DFT results

## WZ aluminum arsenide, on the lattice of GaAs
DFT (PBEsol) results
lowest optical phonon at the zone centre (negative if imaginary): 67.28 cm⁻¹

## Ba₂RuNbO₆ [P4/mmm], +2% biaxial strain in the (001) plane
DFT (PBE) results
density of states within about 0.2 eV of the Fermi level: 0.273 states/eV per atom
spin polarisation near the Fermi level: -46.32 %
largest spin moment on one atom: 1.010 μB
energy relative to the unstrained cell: 10.66 meV/atom
mean in-plane stress, positive in tension: 6.267 GPa

## InB₃P₄ [R3m]
DFT (PBE) results
density of states within about 0.2 eV of the Fermi level: 0.203 states/eV per atom

## Cr₂WMoN₄ [Cm], -2.4% biaxial strain in the (100) plane
DFT (PBE) results
lattice constant a: 12.04 Å
lattice constant b: 2.730 Å
lattice constant c: 4.726 Å
density: 10.23 g/cm³
mean distance to the nearest neighbour: 2.057 Å
shortest distance from W to its first shell of neighbours: 2.058 Å

## KScTi₂O₆ [Pmm2]
mBJ results
calculated smallest direct gap: 4.172 eV

## HgZnS₂ [P3m1]
Stillinger-Weber (force field) results
remark: without LO-TO splitting
highest zone-center phonon frequency: 451 cm⁻¹

## Ni₂Pt₂GeSi₃ [Pm]
SevenNet-0 (machine-learned potential) results
formation energy: -0.55 eV per atom

## Zr₂As₃NS₁₂ [Pm]
r2SCAN+rVV10 results
mean electron effective mass: 0.77 electron masses

## BiAlSb₂Te₆ [R3m]
r2SCAN+D3(BJ) results
volume: 31.8 Å³ per atom

## CdSO₃ (cadmium sulfite) [P2₁/m], on the lattice of PbSO3
r2SCAN meta-GGA results
calculated band gap: 2.17 eV

## AlMoCo₆ [P6̄m2], +0.8% biaxial strain in the (11-20) plane
SevenNet-l3i5 (machine-learned potential) results
volume: 11.5 Å³ per atom

## ZrTiSe₄ [P4̄m2], at 2 GPa
DFT (PBEsol) results
lattice constant a: 4.467 Å
lattice constant c: 6.450 Å
density: 5.870 g/cm³
mean distance to the nearest neighbour: 2.600 Å
shortest distance from Se to its first shell of neighbours: 2.568 Å
longest distance from Se to its first shell of neighbours: 3.351 Å